First-principles data

Within BLYP, cubic MgCa (Pm-3m, No. 221) is found to have a longitudinal acoustic velocity (polycrystalline average) of 4.918 km/s, a speed of sound (shear waves, polycrystal) of 2.865 km/s and a Θ_D (elastic) of 299.2 K.